Computed values

r²SCAN gives RbLiSe2O7 (P-1) an E_f of -1.20 eV/atom.

r2SCAN+rVV10 gives the (0001) Rh3TlPbS2 surface (R-3m) a surface energy γ of 0.75 J/m^2.

r²SCAN predicts that Na2BaHg2O4 (P4/nbm) has a net magnetic moment μ of 0.00 μB per atom.

an optimally tuned hybrid with spin-orbit coupling predicts that sulvanite-type Cu3VTe4 has a computed band gap of 1.02 eV.

r²SCAN gives LaMgAl3O7 (Cmm2) a net magnetic moment μ of 0.00 μB per atom.

HSE predicts that Ag2InGaO4 (P2/m) has a computed band gap of 1.68 eV.

r2SCAN+U predicts that BiGa8V7O24 (P-3m1) (remark: the magnetic order is undecided) has a max. atomic moment of 1.62 Bohr magnetons, a magnetisation μ0M of 0.38 T and an energy of the lowest non-ferromagnetic order relative to the ferromagnetic state of 0.0 meV per magnetic atom.

r²SCAN predicts that ScNbB3 (Cmcm) has an E_f of -0.87 eV/atom.